Simulation summary

monoclinic KY2NbO6 (C2/m); HSE; mean distance between the Y site and its first-shell neighbors: 2.374 angstrom